DFT results

formula	space group	method	frequency of the lowest Γ-point optical mode (negative values denote imaginary frequencies) [cm^-1]
Co1 Ni5 Pt6	No. 65	DFT (PBEsol)	83.38
Ba1 Cu1 Sc1 Se3	No. 11	PET-MAD-S 1.6 (machine-learned potential)	47.67
Mg5VO6	C2/m	MACE-MPA-0 (machine-learned potential)	216.3
Sr1 Te3	No. 113	DFT (PBEsol)	27.59